LAK + Boltzmann transport with a constant relaxation time gives B2 CaHg (r2SCAN-optimized geometry) (remark: the same calculation in r2SCAN missed its lab check on Hall coefficients for a constant mean free path; the mean Hall coefficient's sign depends on the scattering that is assumed) an ordinary Hall coefficient R0 in the weak-field limit at 295 K (negative for electron-like carriers) of -0.142 ×10⁻¹⁰ m³/C.
r²SCAN + Boltzmann transport with a constant mean free path predicts that hexagonal AgPbY [#189] (r2SCAN-optimized geometry) (remark: this method missed its lab check; the bands' parts of the mean Hall coefficient nearly cancel, so unequal scattering could change even its sign; so anisotropic that a polycrystal's value can lie far from the mean) has an ordinary Hall coefficient for B ∥ a and ωcτ ≪ 1 at 295 K (RH < 0 for electrons) of -55.9 ×10⁻¹⁰ m³/C, a low-field ordinary RH (295 K, H ∥ c) of 116 ×10⁻¹⁰ m³/C and an orientationally averaged weak-field ordinary Hall coefficient at 295 K of 1.49 ×10⁻¹⁰ m³/C.
LAK + Boltzmann transport with a constant mean free path gives trigonal Pd13Tl9 [#164] (r2SCAN-optimized geometry) (remark: the same calculation in r2SCAN missed its lab check; a component's sign depends on the scattering that is assumed) an ordinary Hall coefficient for B ∥ a and ωcτ ≪ 1 at 295 K (RH < 0 for electrons) of -9.62 ×10⁻¹⁰ m³/C, a low-field ordinary RH (295 K, H ∥ c) of 0.359 ×10⁻¹⁰ m³/C and an orientationally averaged weak-field ordinary Hall coefficient at 295 K of -6.29 ×10⁻¹⁰ m³/C.
r²SCAN + spin-orbit coupling + Boltzmann transport with a constant relaxation time predicts that tetragonal Ge2Ni2Sr [#139] (r2SCAN-optimized geometry) (remark: the same calculation in r2SCAN missed its lab check on Hall coefficients for a constant mean free path) has an ordinary Hall coefficient for B ∥ a and ωcτ ≪ 1 at 295 K (RH < 0 for electrons) of 1.83 ×10⁻¹⁰ m³/C, a low-field ordinary RH (295 K, H ∥ c) of 0.253 ×10⁻¹⁰ m³/C and an orientationally averaged weak-field ordinary Hall coefficient at 295 K of 1.30 ×10⁻¹⁰ m³/C.
LAK + Boltzmann transport with a constant mean free path gives cubic CdO4Pd3 [#223] (r2SCAN-optimized geometry) (remark: the same calculation in r2SCAN missed its lab check; it has a gap, or nearly one, in some functional, so may be no metal; the mean Hall coefficient's sign depends on the scattering that is assumed) an ordinary Hall coefficient R0 in the weak-field limit at 295 K (negative for electron-like carriers) of 16.2 ×10⁻¹⁰ m³/C.
PBEsol + Boltzmann transport with a constant relaxation time gives tetragonal LaNi9Si2 [#141] (r2SCAN-optimized geometry) (remark: the same calculation in r2SCAN missed its lab check on Hall coefficients for a constant mean free path; so anisotropic that a polycrystal's value can lie far from the mean) an ordinary Hall coefficient for B ∥ a and ωcτ ≪ 1 at 295 K (RH < 0 for electrons) of 0.894 ×10⁻¹⁰ m³/C, a low-field ordinary RH (295 K, H ∥ c) of -3.72 ×10⁻¹⁰ m³/C and an orientationally averaged weak-field ordinary Hall coefficient at 295 K of -0.643 ×10⁻¹⁰ m³/C.
LAK + Boltzmann transport with a constant mean free path predicts that fcc lithium (r2SCAN-optimized geometry) (remark: the same calculation in r2SCAN missed its lab check) has an ordinary Hall coefficient R0 in the weak-field limit at 295 K (negative for electron-like carriers) of -1.16 ×10⁻¹⁰ m³/C.
PBEsol + Boltzmann transport with a constant relaxation time predicts that γ-CuTi-type AgZr (r2SCAN-optimized geometry) (remark: the same calculation in r2SCAN missed its lab check on Hall coefficients for a constant mean free path; a component's sign depends on the scattering that is assumed) has an ordinary Hall coefficient for B ∥ a and ωcτ ≪ 1 at 295 K (RH < 0 for electrons) of 1.34 ×10⁻¹⁰ m³/C, a low-field ordinary RH (295 K, H ∥ c) of 0.980 ×10⁻¹⁰ m³/C and an orientationally averaged weak-field ordinary Hall coefficient at 295 K of 1.22 ×10⁻¹⁰ m³/C.
HSE06 + Boltzmann transport with a constant mean free path predicts that hexagonal Al2ILa2 [#194] (r2SCAN-optimized geometry) (remark: the same calculation in r2SCAN missed its lab check; without dispersion, so weakly bound layers or chains may lie too far apart; the mean Hall coefficient's sign depends on the scattering that is assumed; so anisotropic that a polycrystal's value can lie far from the mean) has an ordinary Hall coefficient for B ∥ a and ωcτ ≪ 1 at 295 K (RH < 0 for electrons) of 2.01 ×10⁻¹⁰ m³/C, a low-field ordinary RH (295 K, H ∥ c) of -3.01 ×10⁻¹⁰ m³/C and an orientationally averaged weak-field ordinary Hall coefficient at 295 K of 0.337 ×10⁻¹⁰ m³/C.
LAK + Boltzmann transport with a constant relaxation time predicts that tetragonal Bi2Pd [#139] (r2SCAN-optimized geometry) (remark: the same calculation in r2SCAN missed its lab check on Hall coefficients for a constant mean free path; without dispersion, so weakly bound layers or chains may lie too far apart; the lattice has imaginary phonons at 295 K in one or more functionals) has an ordinary Hall coefficient for B ∥ a and ωcτ ≪ 1 at 295 K (RH < 0 for electrons) of -1.17 ×10⁻¹⁰ m³/C, a low-field ordinary RH (295 K, H ∥ c) of -1.76 ×10⁻¹⁰ m³/C and an orientationally averaged weak-field ordinary Hall coefficient at 295 K of -1.36 ×10⁻¹⁰ m³/C.
LAK + Boltzmann transport with a constant relaxation time predicts that WC-type niobium nitride [#187] (r2SCAN-optimized geometry) (remark: the same calculation in r2SCAN missed its lab check on Hall coefficients for a constant mean free path) has an ordinary Hall coefficient for B ∥ a and ωcτ ≪ 1 at 295 K (RH < 0 for electrons) of 228 ×10⁻¹⁰ m³/C, a low-field ordinary RH (295 K, H ∥ c) of 171 ×10⁻¹⁰ m³/C and an orientationally averaged weak-field ordinary Hall coefficient at 295 K of 209 ×10⁻¹⁰ m³/C.
r²SCAN + Boltzmann transport with a constant relaxation time predicts that tetragonal BaGa4 [#139] (r2SCAN-optimized geometry) (remark: this method missed its lab check on Hall coefficients for a constant mean free path; the mean Hall coefficient's sign depends on the scattering that is assumed) has an ordinary Hall coefficient for B ∥ a and ωcτ ≪ 1 at 295 K (RH < 0 for electrons) of 3.45 ×10⁻¹⁰ m³/C, a low-field ordinary RH (295 K, H ∥ c) of -0.284 ×10⁻¹⁰ m³/C and an orientationally averaged weak-field ordinary Hall coefficient at 295 K of 2.20 ×10⁻¹⁰ m³/C.
HSE06 + Boltzmann transport with a constant mean free path predicts that orthorhombic Bi2Hf [#58] (structure optimized with r2SCAN, axes chosen so that b > a > c) (remark: the same calculation in r2SCAN missed its lab check; without dispersion, so weakly bound layers or chains may lie too far apart; the mean Hall coefficient's sign depends on the scattering that is assumed; so anisotropic that a polycrystal's value can lie far from the mean) has an ordinary Hall coefficient for B ∥ a and ωcτ ≪ 1 at 295 K (RH < 0 for electrons) of 38.1 ×10⁻¹⁰ m³/C, a low-field ordinary Hall constant at 295 K for a field applied along the b direction (positive if hole-like) of 31.0 ×10⁻¹⁰ m³/C, a low-field ordinary RH (295 K, H ∥ c) of 3.67 ×10⁻¹⁰ m³/C and an orientationally averaged weak-field ordinary Hall coefficient at 295 K of 24.2 ×10⁻¹⁰ m³/C.
PBEsol + Boltzmann transport with a constant mean free path predicts that rhombohedral AuNi2Sn4 [#166] (r2SCAN-optimized geometry) (remark: the same calculation in r2SCAN missed its lab check; the mean Hall coefficient's sign depends on the scattering that is assumed; so anisotropic that a polycrystal's value can lie far from the mean) has an ordinary Hall coefficient for B ∥ a and ωcτ ≪ 1 at 295 K (RH < 0 for electrons) of -0.092 ×10⁻¹⁰ m³/C, a low-field ordinary RH (295 K, H ∥ c) of 0.246 ×10⁻¹⁰ m³/C and an orientationally averaged weak-field ordinary Hall coefficient at 295 K of 0.021 ×10⁻¹⁰ m³/C.
PBEsol + Boltzmann transport with a constant mean free path gives ScOsGe [P-62m] (r2SCAN structure) (remark: the same calculation in r2SCAN missed its lab check; a component's sign depends on the scattering that is assumed; may not be converged; so anisotropic that a polycrystal's value can lie far from the mean; numerically unsure, as it hardly conducts in one direction) an ordinary Hall coefficient for B ∥ a and ωcτ ≪ 1 at 295 K (RH < 0 for electrons) of -4.42 ×10⁻¹⁰ m³/C, a low-field ordinary RH (295 K, H ∥ c) of 20.3 ×10⁻¹⁰ m³/C and an orientationally averaged weak-field ordinary Hall coefficient at 295 K of 3.82 ×10⁻¹⁰ m³/C.
PBEsol + Boltzmann transport with a constant relaxation time predicts that BaAg [Pnma] (r2SCAN structure, axes b < c < a) (remark: the same calculation in r2SCAN missed its lab check on Hall coefficients for a constant mean free path; the mean Hall coefficient's sign depends on the scattering that is assumed) has an ordinary Hall coefficient for B ∥ a and ωcτ ≪ 1 at 295 K (RH < 0 for electrons) of 5.25 ×10⁻¹⁰ m³/C, a low-field ordinary Hall constant at 295 K for a field applied along the b direction (positive if hole-like) of -9.37 ×10⁻¹⁰ m³/C, a low-field ordinary RH (295 K, H ∥ c) of 8.48 ×10⁻¹⁰ m³/C and an orientationally averaged weak-field ordinary Hall coefficient at 295 K of 1.45 ×10⁻¹⁰ m³/C.